Crystal; Space group; System; Theory; Remark; Result
monoclinic ordered CdS0.6Se0.4; Cm, no. 8; bismuth incorporated on the selenium sublattice (BiSe) (site 2 of 2), 25% Bi substitution; WC; doubtful; "net spin moment of the cell 0.197 μB; largest spin moment on one atom 0.037 μB"
tetragonal Ta2WRu; P4/mmm, no. 123; titanium incorporated on the tantalum sublattice (TiTa), site fraction 1/16; PET-OMAD-S (machine-learned potential); -; substitution energy -0.28 eV
In2GaS4; P3m1; -; r2SCAN+D3(BJ); -; density of states within about 0.4 eV of the Fermi level 0.353 states/eV per atom
cubic PtPdSi; F-43m, no. 216; -; DFT (PBEsol); -; "density of states within about 0.2 eV of the Fermi level 0.479 states/eV per atom; mean Fermi velocity 6.195 10⁵ m/s"
ZrPtGe; F-43m; (110) surface, 8.7 Å film; DFT (r2SCAN); doubtful: it includes the strain energy of another functional's geometry; surface energy 2.07 J/m²
orthorhombic LiC; Immm, no. 71; phosphorus incorporated on the carbon sublattice (PC), site fraction 1/16; DFT (PBE); -; "net spin moment of the cell 0.987 μB; largest spin moment on one atom 0.117 μB"
tetragonal AgCuAl(100) slab; I4mm, no. 107; film 11.0 angstroms in thickness; DFT (PBE); -; work function 4.23 eV
orthorhombic ordered Ba0.5Sr0.5Zr0.5Ti0.5O3; Pmm2, no. 25; -; MACE-MPA-0+D3(BJ) (machine-learned potential); -; elastic Debye temperature 519.4 K